r2SCAN+rVV10 gives a substrate-free ZrO$_{2}$ film with a thickness of 6 cation layers, cut parallel to the (010) plane of the polar Pca21 crystal (polar axis along c, 1 HF adsorbed on each surface per 27 Å² cell) (remark: not checked against measurements; the bare film is only metastable; sensitive to the arrangement of H) an ionization energy shift with respect to the bare film (referenced to the bulk band edge, average of both faces) of 0.55 eV. HSE06 on r2SCAN+rVV10 geometries predicts that a substrate-free HfO$_{2}$ film with a thickness of 8 cation layers, cut parallel to the (011) plane of the polar Pca21 crystal (polar axis [001], adsorbates: Cl⁻ (positive face) and H⁺ (negative face), 1 each per 37 Å²) (remark: not checked against measurements; the bare film is only metastable; sensitive to the arrangement of H) has an ionization energy shift with respect to the bare film (referenced to the bulk band edge, average of both faces) of 1.23 eV. one-shot HSE06 on r2SCAN+rVV10 orbitals and geometries gives an antipolar o-Hf$_{0.5}$Zr$_{0.5}$O$_{2}$ (100) film (Pbca, freestanding, 6 cation layers thick) (hkl relative to a 10.0 Å × 5.2 Å × 5.1 Å cell, alternating Hf and Zr cation planes, each surface covered with 1 HCl per 27 Å² cell) (remark: not checked against measurements; the bare film is only metastable; sensitive to the arrangement of H) an ionization energy shift with respect to the bare film (referenced to the bulk band edge, average of both faces) of 0.53 eV.